First-principles data

MACE-MPA-0 (machine-learned potential) gives CuScSn₂O₆ (R3) a formation energy of -1.98 eV per atom. MACE-MPA-0 (machine-learned potential) gives InGaAl2N4 (P3m1) a volume of 12.2 Å³ per atom.